LaCuOS [P4/nmm], (100) surface, 7.9 Å film | DFT (PBEsol) | surface energy per unit area: 0.83 J m-2